Q: What does r2SCAN + spin-orbit coupling give for Ta4FeGa in P4/mcc?
A: The MAE density is -4.66 MJ/m³ and the magnetocrystalline anisotropy energy is -2.9 meV per magnetic atom.